r2SCAN+rVV10 + spin-orbit coupling gives chlorine atom replacing selenium in a free-standing GaSe monolayer (remark: such values missed their lab check) a (0/+) donor level above the valence band of 1.60 eV, a (0/+) donor level below the conduction band of 0.97 eV, a charge-state transition energy E(+1/0) on the absolute vacuum scale of -4.46 eV, a (-/0) acceptor level above the valence band of 1.86 eV, a (-/0) acceptor level below the conduction band of 0.71 eV and a charge-state transition energy E(0/-1) on the absolute vacuum scale of -4.20 eV.
DD-RSH-CAM predicts that Ti at an interstitial site (Ti_i) in GaAs (remark: a lower state may be missing; spin-orbit coupling matters here, and is left out; less sure for a partly filled d or f shell; this method missed its lab check) has a (+/2+) double donor level above the valence band of 0.70 eV and a (+/2+) double donor level below the conduction band of 0.87 eV.
dielectric-dependent range-separated hybrid r2SCAN predicts that Te-substitutional W in freestanding ML 2H-WTe2 (remark: such values missed their lab check) has a (0/+) donor level above the valence band of 0.71 eV, a (0/+) donor level below the conduction band of 1.19 eV, a charge-state transition energy E(+1/0) on the absolute vacuum scale of -4.49 eV, a (-/0) acceptor level above the valence band of 1.18 eV, a (-/0) acceptor level below the conduction band of 0.72 eV and a charge-state transition energy E(0/-1) on the absolute vacuum scale of -4.02 eV.
PBEsol on r2SCAN geometries gives interstitial Ru in amorphous Al2SiO5 (mean over cells' lowest sites) (remark: not checked against measurements; a learned potential made the glass) a (-/0) acceptor level above the valence band of 3.28 eV.
r2SCAN with HSE06 band edges gives As on F's site in rutile MgF2 (P42/mnm) (remark: the host's gap may be too narrow) a (0/+) donor level above the valence band of 5.29 eV, a (0/+) donor level below the conduction band of 4.18 eV, a (-/0) acceptor level above the valence band of 6.87 eV, a (-/0) acceptor level below the conduction band of 2.60 eV, a (2-/-) double acceptor level above the valence band of 7.73 eV and a (2-/-) double acceptor level below the conduction band of 1.74 eV.
HSE06 predicts that O-site N in amorphous In-Ga mixed oxide ([In]:[Ga] = 3:1) (at an O site originally bonded to Ga at 1.85 Å, In at 2.17 Å, In at 2.31 Å, In at 2.32 Å) (remark: a learned potential made the glass; not checked against measurements, and a related check on crystals missed; one site in one model; includes a lasting rearrangement of the glass) has a (-/+) transition level above the valence band of 1.62 eV.
HSE06 on r2SCAN geometries predicts that an extra Ga atom in fluorosilicate glass (SiOF) with 7% F (mean over cells' lowest sites) (remark: not checked against measurements; the glass is a bond-switching model) has a (+/3+) transition level above the valence band of 0.74 eV and a (0/+) donor level above the valence band of 5.90 eV.
r2SCAN+rVV10 with HSE06 band edges gives Mo at an interstitial site (Mo_i) in 1T-HfS2 (P-3m1, no. 164) (remark: a lower state may be missing; less sure for a partly filled d or f shell) a (2+/3+) triple donor level above the valence band of 0.81 eV and a (2+/3+) triple donor level below the conduction band of 1.04 eV.
G0W0 from r2SCAN + r2SCAN relaxation energies gives Ta at an interstitial site (Ta_i) in bixbyite Dy2O3 (remark: a lower state may be missing; spin-orbit coupling matters here, and is left out; less sure for a partly filled d or f shell; an unsure finite-size correction; the host's gap may be too narrow; not converged with the cell's size; not checked against measurements) a (4+/5+) transition level above the valence band of 2.96 eV.
r2SCAN with HSE06 band edges + a hydrogenic model with r2SCAN's band mass predicts that a Mg dopant on an Al site (Mg_Al) in CuAu-ordered AlGaAs2 (P-4m2, no. 115) (an ordered alloy) (remark: this method missed its lab check) has a (-/0) acceptor level above the valence band of 0.04 eV and a (-/0) acceptor level below the conduction band of 1.81 eV.
DD-r2SCAN gives a Ni dopant on a Zn site (Ni_Zn) in ZnO (in its lowest form at each charge) (remark: not checked against measurements) a (0/+) donor level above the valence band of 1.28 eV, a pressure dependence of the (+1/0) level above EV, d(ET − EV)/dP of -2 meV/GPa and a pressure coefficient of the depth of the (+1/0) charge transition level below the conduction band edge of 17 meV/GPa. In experiments on ZnO (P63mc), the defect level below the conduction band is 0.036 eV (single crystal, for Ni, donor, Ni 7.0e17 cm-3, Hall effect vs temperature).
HSE06 predicts that an adatom of Hf on free-standing monolayer InSe (remark: the same atoms are lower as another defect; such values missed their lab check) has a (0/+) donor level above the valence band of 0.75 eV, a (0/+) donor level below the conduction band of 1.51 eV and a charge-state transition energy E(+1/0) on the absolute vacuum scale of -5.68 eV.